Task: estimate the r2SCAN+rVV10 result for Mg/Hf co-doped zinc-blende Al$_{0.75}$Sc$_{0.25}$N (4.17% Mg and 4.17% Hf, as fractions of cation sites) (fully relaxed, single Al$_{32}$Sc$_{12}$Hf$_2$Mg$_2$N$_{48}$ SQS) (remark: not checked against measurements).
Answer: energy referenced to the wurtzite polymorph 116.1 meV per formula unit

Task: estimate the HSE06 result for self-trapped holes (a peroxide at charge +2) in amorphous In-Zn oxide (In:Zn = 5:1) (on atoms within a few Å of an O site at the top of the valence band, originally bonded to Zn at 1.94 Å, In at 2.08 Å, In at 2.11 Å, Zn at 2.18 Å) (remark: a learned potential made the glass; not checked against measurements, and a related check on crystals missed; one site in one model).
Answer: (2+/0) transition level below the conduction band 0.36 eV and (2+/0) transition level above the valence band 1.58 eV

Q: What does HSE06 at r2SCAN's lattice give for a defect pair of a substitutional P impurity at the Te site and a substitutional Al impurity at the Zn site in zinc telluride (charge 0, C3v symmetry, local vibrational mode: the 3rd highest of 6 found about its light atoms, 2-fold degenerate) (remark: the defect has a further local mode, which wasn't calculated; further local modes may be missing)?
A: The harmonic vibrational frequency (64-site supercell, single k-point) is 282 cm-1.

Task: estimate the LAK on r2SCAN geometries result for a Zn atom (bonded to 4 O; to 5 O without the defect; 2.76 Å from the defect) at an O vacancy (charge +2; the missing O was bonded to 1 Ga and 3 Zn; nearest metals Zn at 2.0 Å, Zn at 2.0 Å, Ga at 2.2 Å, Zn at 2.8 Å and Ga at 3.0 Å) in a-In–Ga–Zn–O with cation ratio In:Ga:Zn = 1:3:6 (remark: such values missed their lab check; a learned potential made the glass; includes a lasting rearrangement of the glass).
Answer: zinc-67 quadrupolar coupling C_Q 21.8 MHz